Computed values

CdZn5S3Se3 [#8], (001) plane strained biaxially by -0.5% by PBEsol => hole mass (harmonic mean over directions) 0.323 m_e, energy relative to the unstrained cell 0.423 meV/atom, mean in-plane stress, positive in tension -0.506 GPa
Mo3S4Se2, sheet by PBE => hole mass (harmonic mean over directions) 0.628 m_e
ScCu3In2O6 [C2/m] by PBEsol (remark: doubtful) => hole mass (harmonic mean over directions) 3.308 m_e
SnSi3O8 [#5], (001) plane strained biaxially by -2.4% by revPBE+D3(BJ) => hole mass (harmonic mean over directions) 3.279 m_e
Zn4SiGe3N8 [#1], -2.4% axial strain in the [010] direction by PBE => hole mass (harmonic mean over directions) 1.215 m_e, energy relative to the unstrained cell 4.025 meV/atom, uniaxial stress, positive in tension -4.404 GPa
rock-salt SrS, at a pressure of 4.5 GPa by r2SCAN => hole mass (harmonic mean over directions) 0.530 m_e, melting point 3281 K [expt.: SrS (cubic, Fm-3m) at ambient pressure: melting point 2226 °C, or 2499 K]
SrGa2As2 [#14] by PBEsol => hole mass (harmonic mean over directions) 0.559 m_e
BaCaTi2O6 [#38] by PBE => hole mass (harmonic mean over directions) 1.310 m_e
TiSi2O6 [C222] by PBE => hole mass (harmonic mean over directions) 2.169 m_e
Sn2SiGe7C10 [#5], strained +0.75% in shear between [100] and [001] by r2SCAN => hole mass (harmonic mean over directions) 0.356 m_e
GaAlP2 [#160], (11-20) plane strained biaxially by +1% by PBE => hole mass (harmonic mean over directions) 0.289 m_e, energy relative to the unstrained cell 2.125 meV/atom, mean in-plane stress, positive in tension 1.697 GPa
wurtzite MgTe [#186], (0001) in-plane biaxial strain of +1%, no out-of-plane cell relaxation by PBE => hole mass (harmonic mean over directions) 0.455 m_e, energy relative to the unstrained cell 1.620 meV/atom, mean in-plane stress, positive in tension 0.759 GPa
24R-SiC by GFN1-xTB (tight binding) => hole mass (harmonic mean over directions) 0.917 m_e [expt.: SiC (4H, P63mc): hole mass 1 m_e (density-of-states)]
BaPbZr2O6 [#38] by AM05 => hole mass (harmonic mean over directions) 1.587 m_e
ScAlO3 [#8], uniaxial [100] strain of -2.4%, laterally clamped by r2SCAN (remark: doubtful) => hole mass (harmonic mean over directions) 1.476 m_e
Mg4PCl5 [#189] by WC => hole mass (harmonic mean over directions) 3.118 m_e
ZnIn2Se4 [Aem2] by PBEsol (remark: doubtful) => hole mass (harmonic mean over directions) 0.227 m_e
Ti3SiO8 [P2/m], -1.2% biaxial strain in the (001) plane by PBE => hole mass (harmonic mean over directions) 2.412 m_e
InGaN2 [R-3m] by PBEsol => hole mass (harmonic mean over directions) 0.596 m_e
Si2GeN4 [P21/m] by PBEsol => hole mass (harmonic mean over directions) 1.115 m_e
ZrSiO4 [#65] by PBE => hole mass (harmonic mean over directions) 1.810 m_e, shear modulus (Hill average) 120.6 GPa, Young's modulus (Hill average) 308.1 GPa [expt.: ZrSiO4 (phase not stated): shear modulus 109 GPa (isotropic average); ZrSiO4 (zircon, I41/amd): Young's modulus 207 GPa (ceramic, sintered, 5-15% porosity)]
TaSbO5 [#107] by PBEsol (remark: doubtful) => hole mass (harmonic mean over directions) 1.438 m_e
CuAlTe2, sheet, +6% uniaxial strain in its plane, at right angles to a shortest lattice vector, other dimensions held by GLLB-SC (remark: doubtful) => hole mass (harmonic mean over directions) 0.375 m_e
BiCu2InO4 [P2/m] by PBE (remark: doubtful) => hole mass (harmonic mean over directions) 1.366 m_e